DFT results

Crystal & Symmetry & System & Functional & Remark & γ$_{surf}$ [J m⁻²] \\
\hline
GeTe2 & P63mc & (10-11) surface & r²SCAN+rVV10 & perhaps lowered by a distortion & 0.27 \\